Calculated properties

We ran RPBE//rev-vdW-DF2 on C2H5-precovered (3.7 nm⁻²), Al-terminated RuAl(100) with adsorbed RuCl2(CO)3 (in-plane cell area 1.07 nm²) (remark: the same calculation in rev-vdW-DF2 missed its lab check on clean surfaces; the layer rearranges into a higher form than its reference, and a lower one may exist; an adsorbed state may be short-lived; it may split as it lands; it binds differently on the clean surface) and found that its change in adsorption energy from the clean surface (positive if weaker) is 1.97 eV.

When two H at a single O vacancy site in amorphous In Ga Zn oxide with In, Ga and Zn in the atomic ratio 1:4:1 (avg. over sites) is calculated with DD-PBE0 + transition-state theory with r²SCAN prefactors (remark: a learned potential made the glass; not checked against measurements), the log10 of the lowest-barrier hop's rate per second (charge 0, H moves among the metals, at 100 °C) is 1.0.

We ran PBEsol ΔSCF on r²SCAN+rVV10 geometries on a Sb atom (in C4H10O2Sb; bonded to 2 O, and to O of the surface) of the adsorbed product of the step O-H* + Sb(OEt)3 → O-Sb(OEt)2* + EtOH on hydroxyl-terminated α-Al2O3(0001) at a bridging OH coverage of 15.3 nm⁻² (adsorbate coverage of 0.73 per nm²) (remark: not checked against measurements; the product may have lower forms; less sure, as electrons probably drifted into a level that the hole pulls down) and found that its core-level Sb 3d5/2 binding-energy shift (relative to Sb bonded to 3 O in gaseous Sb(OEt)3) is -1.63 eV.

When Ag diffusing by the vacancy mechanism in cubic niobium(IV) carbide (NbC) [No. 225] (substitutional on the Nb site, paired with V_Nb) is calculated with DFT-r2SCAN, the Bader charge of Ag (at the transition state) is -0.09 e, the magnetic moment of Ag (at the transition state) is 0 μB, the relaxation volume (at the transition state) is 5.7 Å³, the shortest Ag-C distance (at the transition state) is 2.39 Å and the shortest Ag-Nb distance (at the transition state) is 2.79 Å.